Sc4Pt3Sn (space group R-3m); DFT (r2SCAN); absorption of a small sphere in water (400 to 700 nm) 21 μm²/μm³; absorption of a small sphere in water (700 to 1350 nm) 6.2 μm²/μm³
monoclinic NiLaTeO6 (space group #5); r2SCAN+U; effective density of valence states at 300 K 2.1e+20 per cm³; distance to the next valence band of its spin 0.79 eV; distance to the valence top of the other spin 0.66 eV